| compound | space group | case | experimental value | method | ionization potential [eV] |
|---|---|---|---|---|---|
| wurtzite MgS (10$\bar{1}$0) surface | P6$_{3}$mc, no. 186 | - | - | r2SCAN+rVV10 | 6.59 |
| Li4SrN2 | I41/amd | (001) surface | - | r2SCAN | 3.24 |
| Ga2GeO5 | P-1 | (010) surface | - | r2SCAN | 7.71 |
| Bi$_{2}$Te$_{3}$ (20$\bar{1}$) surface | C2/m, no. 12 | - | Bi2Te3 (R-3m): ionisation energy = 5.3 eV (photoemission threshold) | r2SCAN+rVV10 | 4.85 |
| CuGaTeSe (010) surface | Cc, no. 9 | - | - | r2SCAN | 5.07 |
| tetragonal AgGaS$_{2}$ (110) surface | - | - | - | PBEsol | 5.98 |
| MnV2O5 | Cmcm | (011) surface | - | r2SCAN+U | 5.63 |
| AgPS | Pnma | (100) surface | - | r2SCAN+rVV10 | 4.67 |